{"compound": "P-doped Σ9 (221)[1-10] symmetric tilt grain boundary in bcc Mo", "system": "one segregated atom for every 0.89 nm² of boundary", "method": "RPBE", "remark": "only its sign in r2SCAN was checked against measurements", "Δ(2γ_int) per solute atom in the Rice-Wang model, solute at its most stable site on either fracture surface (negative = embrittling) [eV]": -0.55}